| Crystal | Symmetry | Theory | Calculated min. direct gap [eV] |
|---|---|---|---|
| InBiO4 | P2/c, No. 13 | HSE06 | 1.286 |